DFT results

* Sc6AsP2S3 in C2/m: TPSS electronic DOS in a window of about ±0.4 eV centered on the Fermi energy 0.385 states/eV per atom
* orthorhombic PrIrPt in Imma, #74, ε_[100] = -1%, uniaxial: PBEsol V/N 18.0 Å³ per atom
* monoclinic Zr2PbGeS6Se2 in Cm, #8, (100) plane strained biaxially by -0.5%: TASK calculated electronic band gap 1.01 eV
* orthorhombic rubidium hydrosulfide (RbHS) in Cmcm, #63, (001) plane strained biaxially by +1%: r2SCAN+D3(BJ) lowest zone-centre optic mode frequency (negative when imaginary) 50.69 cm⁻¹, mean electronic dielectric constant ε∞ 2.732, zero-frequency electronic refractive index (directional average) 1.653
* orthorhombic ordered Mg0.5Zn0.5Se0.5S0.5 in Pna2_1, #33: HSE06 calculated electronic band gap 3.48 eV
* CuHf2P3 in P-4m2: PBEsol calculated electronic band gap 0.00 eV
* InGa2AlSb4 in I-4: DSH calculated electronic band gap 1.02 eV
* rhombohedral ordered BiSbS0.5Te2.5 in R3m, #160: rVV10 lowest zone-centre optic mode frequency (negative when imaginary) 18.21 cm⁻¹
* Au2SnCuIn2 in P-4m2: r2SCAN V/N 22.1 Å³ per atom
* trigonal Ca2CN2F2 in P-3m1, #164: PBEsol C33 154.2 GPa, C44 10.07 GPa, Poisson's ratio (Hill) 0.379, longitudinal wave speed cL in a polycrystal 6.339 km s⁻¹, polycrystalline shear wave velocity 2.797 km s⁻¹, Debye temperature derived from elastic moduli 390.1 K
* tetragonal Mg3Cd2ZnS6 in P-4m2, #115: SCAN+rVV10 calculated direct band gap 2.682 eV
* orthorhombic ordered Sc0.25Ga0.25Al0.5N in Cmmm, #65: PBEsol calculated electronic band gap 2.10 eV
* hexagonal GaBNAs in P-6m2, #187, 1.5 GPa: PBE0 calculated electronic band gap 0.92 eV
* Ta4Ge3Sn in Pm: HISS+SOC calculated electronic band gap 0.00 eV
* orthorhombic Ba4BiAsO8 in Cmmm, #65, ε_[100] = +0.75%, uniaxial: PBEsol calculated direct band gap 1.771 eV
* monoclinic BaAgBiS3 in P2_1/m, #11: HISS (remark: doubtful) harmonic average of the effective mass of holes over crystal directions 1.426 mₑ